With the study of a magnetic slab (r2SCAN), we obtain for Ruddlesden-Popper Sr3Mo2O7 (space group I4/mmm) (face: (0 0 1)) a surface enhancement of the magnetic moment of the most magnetic element of 0.00 μB.